r2SCAN on HSE06 geometries gives Nb on C's site in C in Fd-3m (charge 0, spin 1/2, about D2d symmetry, nucleus: Nb with 12 C at 1.89 to 2.59 Å, part of the defect and with the most spin) a ∫(ρ↑ − ρ↓) dV over the atom's Voronoi cell of 0.652 electrons.
harmonic transition-state theory on r2SCAN+rVV10//rev-vdW-DF2 predicts that the elementary step SiH3CH3* → CH3* + SiH3* on the Si-terminated C54-TiSi2(111) slab bearing 1.7 C6H6 species per nm² (slab cell with a surface area of 1.82 nm²) (remark: the same calculation in rev-vdW-DF2 missed its lab check on clean surfaces' barriers) has a log10 of the reverse rate constant in s⁻¹ at 300 °C, per site at unit coverages of 5.8 and a log10 γ (reaction probability per gas-phase collision with the surface, no blocking by the layer, 300 °C) of -7.2.
r2SCAN predicts that dissolved Mn in MoC in P-6m2 (rich limits set by the pure elements or spontaneous vacancies, ignoring other compounds) (remark: this method missed its lab check) has a Q (V_Mo mechanism, equilibrium, Mo-rich, from the most stable site) of 8.66 eV, an activation energy for C-vacancy-mediated diffusion at equilibrium under Mo-rich conditions, referenced to the most stable site of 6.97 eV, an activation energy for Mo-vacancy-mediated diffusion at equilibrium under C-rich conditions, referenced to the most stable site of 8.23 eV and a Q (V_C mechanism, equilibrium, C-rich, from the most stable site) of 8.25 eV.
r2SCAN on PBEsol geometries gives As randomly substituted for Ir in Ir in Fm-3m (2.9 defects per 100 lattice sites) a DOS at EF of 0.86 states/(eV atom).